First-principles data

## the gas-phase reaction AuMe3(PMe3) → AuMe2(PMe3) + Me
a collision-limit estimate on ωB97M-V//PBE0-D3(BJ) results
remark: not checked against measurements
upper bound on log10(k∞/s⁻¹) at 200 °C: -7.4
upper bound on log10(k∞/s⁻¹) at 300 °C: -2.8
upper bound on log10(k∞/s⁻¹) at 400 °C: 0.5

## cerium-doped tetragonal ZrO<sub>2</sub> (P42/nmc) at 12.5% cation substitution, dopants stacked in consecutive adjacent cation planes normal to the polar structure's b axis, stress-free, Zr28Ce4O64 cell
r2SCAN+rVV10 results
effective coordination number of cerium: 7.8
average bond length of Ce: 2.303 Å
effective coordination number of zirconium: 6.6
average bond length of Zr: 2.157 Å
effective coordination number of oxygen: 3.4
average bond length of O: 2.175 Å

## AlN with dual cation substitution by Mg (16.7%) and Ta (8.33%) in the layered-hexagonal (h-BN-type) phase, layers held planar, clamped to the wurtzite phase's (0001) plane at +1% biaxial strain, one quasi-random Al36Mg8Ta4N48 cell
DFT-PBEsol results
remark: not checked against measurements
energy difference from the wurtzite film, E − E<sub>film</sub>(wurtzite): 214.4 meV per formula unit

## dissociation step H<sub>2</sub>(a) → 2 H(a) over Rh(111) with an adlayer of 3.0 PF<sub>3</sub> per nm², 1.01 nm² cell
rev-vdW-DF2 results
remark: this method missed its lab check on clean surfaces' barriers
transition-state energy relative to the separately adsorbed products: 0.57 eV
E<sub>TS</sub> − E(gas-phase reactant): -0.45 eV
ΔE<sub>a</sub>,app (covered − clean), with gas-phase reference states: 0.00 eV

## an isolated pair of neutral N and Sb atoms, lowest electronic state found, head-on collision, by centre-of-mass energy
scalar-relativistic ωB97M-V results
remark: not checked against measurements
closest-approach distance at 1000 eV: 0.4526 Å
closest-approach distance at 3000 eV: 0.289 Å

## β-Si3N4(0001) with 6.0 OH and 6.0 NH per nm², etch step (*N)2(*NH)SiF + HF(g) → (*N)2SiF2···*NH2 (HF adding across the Si-N back bond (to *NH), with a neighbouring group of the surface as the proton's relay), 1.50 nm² cell
transition-state theory on HSE06-D3(BJ)//r2SCAN+rVV10 with a CCSD(T) cluster correction results
remark: r2SCAN+rVV10 missed its lab check on barriers; the surface is metastable, as it has a lower form
log₁₀ of the barrier-crossing rate (s⁻¹ per free site) from the gas phase at 25 °C and 1 Torr: -14.1
log₁₀ of the barrier-crossing rate (s⁻¹ per free site) from the gas phase at 250 °C and 1 Torr: -7.2
log₁₀ of the barrier-crossing rate (s⁻¹ per free site) from the gas phase at 600 °C and 1 Torr: -3.6
log10(k/s⁻¹) for barrier crossing from the adsorbed state at 25 °C: -11.7
log10(k/s⁻¹) for barrier crossing from the adsorbed state at 250 °C: -1.5
log10(k/s⁻¹) for barrier crossing from the adsorbed state at 600 °C: 3.8

## Ru(cyclo[CH<sub>2</sub>CHCHCHCHCH])(CO)<sub>3</sub>/Ru(10-15)
rev-vdW-DF2 results
Bader charge on the adsorbate (net): -1.45 e
work function change upon adsorption at one adsorbate per 1.69 nm²: -0.08 eV
ω<sub>max</sub> of the adsorbate (harmonic): 3030 cm-1

## an isolated pair of neutral Rb and Au atoms, lowest electronic state found, head-on collision, by centre-of-mass energy
scalar-relativistic r2SCAN results
remark: not checked against measurements
closest-approach distance at 1 eV: 2.044 Å
closest-approach distance at 3 eV: 1.930 Å
closest-approach distance at 10 eV: 1.719 Å
closest-approach distance at 30 eV: 1.477 Å
closest-approach distance at 100 eV: 1.199 Å
closest-approach distance at 300 eV: 0.958 Å

## the reaction cyclo[CCHCH(O)CHCHCH]* → cyclo[CCCH(O)CHCHCH]* + H* on Mo(321)
harmonic transition-state theory on rev-vdW-DF2 results
remark: this method missed its lab check on barriers
log10 of the rate constant of the forward reaction in s⁻¹ at 200 °C: 12.5
log10 of the rate constant of the forward reaction in s⁻¹ at 300 °C: 12.7
log10 of the rate constant of the forward reaction in s⁻¹ at 400 °C: 12.8
log10 of the reverse rate coefficient in s⁻¹ per surface site at 300 °C, for unit coverages of the reacting species: 3.6

## amorphous In-Zn oxide (In:Zn = 1:1), Zn atom (bonded to 4 O; 2.36 Å from the defect) at interstitial H (charge -1; as a hydroxyl; nearest metals Zn at 2.4 Å, Zn at 2.4 Å, Zn at 2.5 Å, In at 2.7 Å and In at 3.0 Å)
HSE06 on r2SCAN geometries results
remark: such values missed their lab check; a learned potential made the glass; it may ionize in a larger cell; metals trap two of the electrons, and in HSE06 such forms are almost never as stable as charge +1
C_Q(⁶⁷Zn): 40.7 MHz

## AlH(N(CH<sub>3</sub>)<sub>2</sub>)* → Al(N(CH<sub>3</sub>)<sub>2</sub>)* + H* on the Al/Rh-terminated RhAl(110) surface
optB88-vdW//rev-vdW-DF2 results
remark: this method puts whole depositions too far uphill
reaction energy E<sub>rxn</sub>, non-interacting separate adsorbates: -0.08 eV

## S-phase Al<sub>2</sub>CuMg, (110) top surface, current along [1-10], single crystal with fully diffuse surfaces
r2SCAN + a Boltzmann size-effect model results
remark: not checked against measurements; its bulk resistivity comes from a calculation that missed its lab check
line resistivity at 295 K (5 nm CD, aspect ratio 1): 39.9 μΩ·cm
line resistivity at 295 K (10 nm CD, aspect ratio 1): 24.0 μΩ·cm
line resistivity at 295 K (20 nm CD, aspect ratio 1): 15.9 μΩ·cm

## isolated slab with 6 metal-atom layers built from bulk P42/nmc HfO<sub>2</sub> in the (110) orientation, indexed on a 3.6 × 3.6 × 5.2 Å cell, 2×1 cell, bare, held to its symmetry
r2SCAN+rVV10 results
remark: not checked against measurements; keeps its phase only while its symmetry is held
layer-resolved ECoN averaged over both slab faces, cation layer 1 from the surface: 4.9
layer-resolved ECoN averaged over both slab faces, cation layer 2 from the surface: 6.3
layer-resolved ECoN averaged over both slab faces, cation layer 3 from the surface: 6.6

## (2×1)-reconstructed Si(100) surface with each dimer atom capped by one H, Cl atom (in ClMoO2; bonded to Mo) of the adsorbed product of the step Si-H* + MoO2Cl2 → Si-MoO2Cl* + HCl, coverage 0.85 per nm²
r2SCAN ΔSCF on r2SCAN+rVV10 geometries results
remark: not checked against measurements; the product may have lower forms; less sure, as electrons probably drifted into a level that the hole pulls down
Cl 2p3/2 binding energy minus that of Cl bonded to Mo in gaseous MoO<sub>2</sub>Cl<sub>2</sub>: -2.55 eV
final-state effect on the Cl 2p3/2 core-electron binding energy shift from Cl bonded to Mo in gaseous MoO<sub>2</sub>Cl<sub>2</sub>: -1.93 eV

## gas-phase ion-pair formation e⁻ + ZnMe(OSiH3) → Zn(OSiH3)⁻ + CH3⁺ + e⁻
r2SCAN-D4//ωB97X-D3(BJ) results
remark: not checked against measurements
thermochemical reaction threshold ΔE(0 K): 11.18 eV

## amorphous form of InGaZnO<sub>4</sub>, In atom (bonded to 6 O; 3.39 Å from the defect) at interstitial H (charge -1; as H on metal; nearest metals Ga at 1.7 Å, Zn at 1.8 Å, Ga at 2.9 Å, Zn at 2.9 Å and Ga at 3.2 Å)
LAK on r2SCAN geometries results
remark: such values missed their lab check, which had only other elements; a learned potential made the glass; usually not the lowest form at this charge
¹¹⁵In NMR quadrupolar coupling parameter C_Q: 147 MHz

## a-GaZnO (Ga:Zn = 1:5), Zn atom (bonded to 4 O; 2.51 Å from the defect) (the higher in coupling of 2 such) at interstitial H (charge -1; as a hydroxyl; nearest metals Zn at 2.5 Å, Zn at 2.5 Å, Zn at 2.6 Å, Zn at 2.6 Å and Zn at 3.1 Å)
HSE06 on r2SCAN geometries results
remark: such values missed their lab check; a learned potential made the glass; metals trap two of the electrons, and in HSE06 such forms are almost never as stable as charge +1; includes a lasting rearrangement of the glass; the sign means little, as η is near 1
C_Q(⁶⁷Zn): 26.6 MHz

## Ni<sub>3</sub>Pb<sub>2</sub>S<sub>2</sub> [R-3m], r2SCAN structure
r2SCAN + Boltzmann transport with a constant relaxation time results
remark: this method missed its lab check on Hall coefficients for a constant mean free path
ordinary R<sub>H</sub> at 295 K (H ∥ a, low-field limit, negative if electron-like): -20.6 ×10⁻¹⁰ m³/C
low-field ordinary Hall coefficient R<sub>H</sub> at 295 K for B ∥ c: -28.2 ×10⁻¹⁰ m³/C
ordinary ⟨R<sub>H</sub>⟩ (295 K, B → 0, orientation average): -23.1 ×10⁻¹⁰ m³/C

## a-InZnO (In:Zn = 1:3), Zn atom (bonded to 4 O; 3.12 Å from the defect) at an O vacancy (charge 0; the missing O was bonded to 1 In and 3 Zn; nearest metals Zn at 1.8 Å, Zn at 1.8 Å, Zn at 1.8 Å, In at 2.2 Å and Zn at 3.1 Å)
LAK on r2SCAN geometries results
remark: such values missed their lab check; a learned potential made the glass; includes a lasting rearrangement of the glass
C_Q(⁶⁷Zn): 11.2 MHz

## Sr<sub>5</sub>Sn<sub>3</sub> [I4/mcm], r2SCAN structure
DFT-PBEsol results
remark: the structure isn't fully relaxed
Sharvin conductance per unit area through the (001) plane: 0.0345 ×10¹⁵ S/m²
Sharvin conductance per unit area through the (100) plane: 0.0543 ×10¹⁵ S/m²
Sharvin conductance per unit area through the (110) plane: 0.0552 ×10¹⁵ S/m²
Sharvin conductance per unit area through the (101) plane: 0.0529 ×10¹⁵ S/m²
Sharvin conductance per unit area through the (111) plane: 0.0541 ×10¹⁵ S/m²

## freestanding ZrO<sub>2</sub> membrane with (101) faces and 8 cation layers, derived from the polar oIII polymorph (Pca2_1), polar axis c, with 3 HCl taken up on each face per 37 Å² cell
r2SCAN on r2SCAN+rVV10 geometries results
remark: not checked against measurements; it may have no barrier to the lower form; sensitive to the arrangement of H; only metastable
ΔE<sub>vac</sub> (P+ surface minus P− surface): -0.38 eV

## fluorine incorporated in place of oxygen in an amorphous In-Ga-O network (In-to-Ga ratio of 1 to 1), at an O site originally bonded to Ga at 1.88 Å, Ga at 1.93 Å, In at 2.17 Å, Fermi level at the conduction band minimum, against ½F2 and ½O2
DFT-HSE06 results
remark: a learned potential made the glass; not checked against measurements; one site in one model; includes a lasting rearrangement of the glass
E<sub>f</sub> (q = +1): -1.15 eV
E<sub>f</sub> (q = -1): 1.13 eV

## fluorine in-diffusion at Ir(111), the most weakly bound atom of an adsorbed layer of 10.3 F atoms/nm² (6 per cell), with the others left on the surface, from its most stable site on the surface to that 2.15 to 4.3 Å deep
rev-vdW-DF2 results
remark: not checked against measurements; rough, as the saddle is mainly a motion of other atoms; the saddle leads to a state with a displaced host atom
frequency prefactor evaluated at 300 °C: 2.3e+12 s⁻¹

## wurtzite GaN doped with Be on 6.25% of cation sites and charge-compensated by vacancies on 2.08% of the N sites, stress-free, one quasi-random Ga45Be3N47 cell, single domain
DFT (LDA) results
remark: not checked against measurements
33 component of the piezoelectric stress tensor e: 0.82 C m⁻²
31 component of the piezoelectric stress tensor e: -0.43 C m⁻²
15 component of the piezoelectric stress tensor e: -0.30 C m⁻²
e<sub>31</sub>,eff of a substrate-clamped thin film: -0.63 C m⁻²